[r2SCAN+rVV10] polar o-phase (Pca21) ZrO2 (101) film with 8 layers of metal ions and vacuum on both sides, polar axis [001], (1×2) surface cell of 74 Å² with 1 × (OH⁻ adsorbed on the P+ surface, H⁺ on the P− surface) (remark: not checked against measurements; includes the effect of the field from its faces' net charge; the bare film is only metastable): H2O uptake energy of the bare film, normalised to the number of charge pairs placed on its faces (negative if favourable) = -3.809 eV